LDA gives the (100) facet of cesium cobalt phosphide (CsCo₂P₂) (#139) (5.5 Å film) (remark: doubtful: it includes the strain energy of another functional's geometry) a surface energy per unit area of 1.37 J m-2.
PET-OMAD-S (machine-learned potential) predicts that the (100) facet of magnesium molybdenum silicide (MgMo₂Si₂) (#127) (13.2 Å film) has a surface energy per unit area of 2.48 J m-2.